Calculated properties

PBEsol on HSE06 bands with spin–orbit coupling predicts that alpha-NaFeO2-type SrHfN2 in R-3m (remark: doubtful) has a hole mobility at 300 K (in the basal plane) of 183.8 cm²/(V s), a hole mobility at 300 K (along c) of 79.36 cm²/(V s), a hole mobility at 300 K (in the strained plane, on average) of 183.8 cm²/(V s) and a hole mobility at 300 K (normal to the strained plane) of 79.36 cm²/(V s). PBEsol+DMFT gives tetragonal BaMnGe in #129 ((100)-plane biaxial strain: -3%, cell clamped out of plane) a largest lasting moment of a d shell in the paramagnet of 3.479 μB and a largest instantaneous moment of a d shell of 3.640 μB. TM predicts that rhombohedral CsCP in #160 has a formation energy of 0.50 eV/atom. mBEEF gives wurtzite beryllium monosulfide a theoretical smallest direct gap of 5.911 eV. BLYP predicts that orthorhombic Nb₃Mo in #63 has a density of states within about 0.2 eV of the Fermi level of 1.009 states/eV per atom. DFT-r2SCAN gives monoclinic ordered Sc₀.₅In₀.₅YN₂ in #12 a mean distance from the Y site to its 6 nearest neighbours of 2.394 Å. DFT-HSE06 predicts that rhombohedral LaPd₂Ga in #166 (fixed LaNi₂Ga cell) (remark: without LO-TO splitting) has a highest zone-center phonon frequency of 247 cm-1. DFT-r2SCAN gives Cu2HgGeSe2Te2 in Fmm2 (-0.8% biaxial strain in the (010) plane) (remark: without LO-TO splitting) a highest zone-center phonon frequency of 246 cm-1. DFT-r2SCAN gives orthorhombic NaInH₄ in #63 a lowest optical phonon at the zone centre (negative if imaginary) of 27.77 cm⁻¹, a mean electronic relative permittivity of 2.985 and a long-wavelength refractive index (mean over directions) of 1.728. HSE12 gives tetragonal TaNbAg in #129 a density of states within about 0.2 eV of the Fermi level of 0.414 states/eV per atom. DFT-PBEsol predicts that cubic MgLaAgIn in #216 (remark: without LO-TO splitting) has a highest zone-center phonon frequency of 179 cm-1. MACE-MPA-0 (machine-learned potential) gives rhombohedral ordered Sn₀.₅Ge₀.₅S₀.₅Te₀.₅ in #160 (+2.4% (0001) biaxial strain) a volume of 27.8 Å³/atom. DFT-HSE06 gives monoclinic BaIn₂Te₂Se₂ in #5 a density of 5.256 g/cm³, a mean distance to the nearest neighbour of 2.794 Å, a lattice constant a of 10.61 Å, a lattice constant b of 8.438 Å, a lattice constant c of 6.942 Å and a β of the conventional cell of 127.5 °. DFT-PBEsol gives AlBP2 in P-4m2 (remark: without LO-TO splitting) a highest zone-center phonon frequency of 667 cm-1. PET-OMAD-S (machine-learned potential) gives orthorhombic cobalt monogermanide (CoGe) in #62 ((010)-plane biaxial strain: -3%, cell clamped out of plane) (remark: without LO-TO splitting) a highest zone-center phonon frequency of 340 cm-1. DFT-PBEsol predicts that Heusler ScPd2In in Fm-3m has a formation energy of -0.86 eV/atom. DFT-PBEsol gives cubic Ba₂InBiO₆ in #225 (remark: without LO-TO splitting) a highest zone-center phonon frequency of 688 cm-1. DFT-PBEsol gives monoclinic SrTa₂SO₅ in #8 (remark: doubtful) a mean electron effective mass of 1.72 m_e. DFT-PBEsol predicts that tetragonal CdAu₂Al in #123 (remark: without LO-TO splitting) has a highest zone-center phonon frequency of 243 cm-1. PET-OMAD-S (machine-learned potential) predicts that TaAu in P4/nmm has a lowest optical phonon at the zone centre (negative if imaginary) of 55.02 cm⁻¹. BEEF-vdW gives trigonal Sn₂NbS₃Se₃ in #156 (2 GPa) a volume of 23.2 Å³/atom. MACE-MPA-0 (machine-learned potential) gives LaIr2Ga2 in I4/mmm a formation energy of -0.73 eV/atom. SevenNet-0 (machine-learned potential) predicts that trigonal Sr₂CaO₃ in #164 has a volume of 16.5 Å³/atom. SCAN+rVV10 predicts that Y2HfN3 in C2/m has a theoretical band gap of 0.00 eV.